{"compound": "epsilon-indium monoselenide", "space_group": "P-6m2", "system": "neutral In_{Se} (site 1 of 2), -2% biaxial (0001) strain, 32-atom supercell, In-rich conditions", "method": "PET-OMat-S+D3(BJ) (machine-learned potential)", "energy of formation [eV]": 1.5}